When BaScO₂I in Cmcm is calculated with GGA-PBEsol (remark: without LO-TO splitting), the highest zone-center phonon is 624 cm-1.